[ωB97M-V//r²SCAN+rVV10 with a CCSD(T) cluster correction] Si(001)-(2×1):H with non-rebonded SB steps, reaction BH3(g) + H* → BH2* + H2(g) (exchange with a surface group; the two bonds swap partners) at a surface Si atom at a step's edge, 4.73 nm² cell (remark: not checked against measurements): pre-reaction adsorption energy, negative when bound = -0.61 eV, overall reaction energy, from separated reactants to separated products = 0.09 eV, reaction energy ΔE, separated reactants → adsorbed products (before desorption) = 0.05 eV, E_des of the gaseous product = 0.03 eV
[ωB97M-V//r²SCAN+rVV10] α-cristobalite SiO2(101) with 4.9 single silanols per nm², reaction O-SiMe2(NMe2)* + NH2 → O-SiMe(NMe2)(CH2)* + NH3 (hydrogen abstraction by a radical; following O-H* + SiMe2(NMe2)2 → O-SiMe2(NMe2)* + HNMe2; the grafted Si is bonded to one O of the surface), 1.63 nm² cell (remark: not checked against measurements): pre-reaction adsorption energy, negative when bound = -0.21 eV, overall reaction energy, from separated reactants to separated products = -0.27 eV, reaction energy ΔE, separated reactants → adsorbed products (before desorption) = -0.40 eV, E_des of the gaseous product = 0.13 eV